Simulation summary

orthorhombic magnesium tin selenide (Mg30SnSe32) in Amm2 by r²SCAN+rVV10 => calculated density 4.30 g/cm^3, ΔE vs. competing phases 21 meV per atom, cohesion energy 3.69 eV atom⁻¹
Zr2GeSi3 in Amm2 by r2SCAN => calculated density 5.48 g/cm^3, ΔE vs. competing phases 11 meV per atom, cohesion energy 5.52 eV atom⁻¹, density of states at the Fermi level 0.23 per eV per atom
monoclinic Na4Ga3Ge3O12(OH) in Cc by r2SCAN => calculated density 3.36 g/cm^3, ΔE vs. competing phases 12 meV per atom, cohesion energy 4.58 eV atom⁻¹
trigonal Zr3Be4Bi2 intermetallic in P-3m1 by r²SCAN+rVV10 => calculated density 7.31 g/cm^3, ΔE vs. competing phases 229 meV per atom, cohesion energy 4.45 eV atom⁻¹, density of states at the Fermi level 0.47 per eV per atom
triclinic Ta2Mo16H3Te24 in P-1 by r2SCAN => calculated density 7.37 g/cm^3, ΔE vs. competing phases 18 meV per atom, cohesion energy 4.03 eV atom⁻¹, density of states at the Fermi level 0.39 per eV per atom
Dy3Os in Pnma by r2SCAN => calculated density 10.71 g/cm^3, density of states at the Fermi level 0.60 per eV per atom
orthorhombic CdInAsTe in Pmn21 by r2SCAN => calculated density 5.64 g/cm^3, ΔE vs. competing phases 28 meV per atom, cohesion energy 2.60 eV atom⁻¹
orthorhombic lithium yttrium sulfide (LiYS2) in Pmmn by r²SCAN+rVV10 => calculated density 3.26 g/cm^3, cohesion energy 5.15 eV atom⁻¹
orthorhombic NaCuO2 (sodium cuprate(III)) in Cmcm by r²SCAN+U => calculated density 3.82 g/cm^3
orthorhombic thorium nickel germanide (Th4Ni3Ge) in Pmm2 by r2SCAN => calculated density 10.85 g/cm^3, ΔE vs. competing phases 54 meV per atom, cohesion energy 5.65 eV atom⁻¹, density of states at the Fermi level 0.77 per eV per atom
monoclinic iridium platinum gallium germanide (Ir3PtGaGe3) in Pm by r2SCAN => calculated density 13.85 g/cm^3, ΔE vs. competing phases 30 meV per atom, density of states at the Fermi level 0.44 per eV per atom
Rb2GaAlF6 in Fm-3m by r²SCAN+rVV10 => calculated density 4.03 g/cm^3, ΔE vs. competing phases 106 meV per atom, cohesion energy 4.53 eV atom⁻¹